Computed values

rigid-ion Morse (force field) run on Mg2NiO3 (Immm), -1.5% uniaxial deformation along [100] finished: V/N = 9 A^3/atom